First-principles data

PBEsol predicts that Zn3STe2 (space group No. 21) has a cell length a of 5.833 angstrom, a unit cell dimension b of 17.43 angstrom, a c of 5.819 angstrom, a mass per unit volume of 5.426 g/cm³, an avg. NN distance rNN of 2.448 angstrom and a shortest bond length from Zn to its first coordination sphere of 2.372 angstrom.

PBEsol gives Al2GaIn2As5 (space group No. 160) (-3% (11-20) biaxial strain, out-of-plane dimension fixed) an avg. NN distance rNN of 2.432 angstrom, a shortest bond length from Ga to its first coordination sphere of 2.389 angstrom and a first-shell Ga bond distance (max.) of 2.464 angstrom.

LDA predicts that Pb3MgO4 (space group No. 107) (+2.25% (001) biaxial strain) (remark: doubtful) has a reciprocal of the direction-averaged inverse hole effective mass of 2.720 m0.

As measured, Ge3N4 (phase not stated) has a formation enthalpy of -61.9 kJ/mol (298 K). PBE gives beta-Ge3N4 (space group P63/m) (remark: doubtful) a formation enthalpy of -0.04 eV atom⁻¹.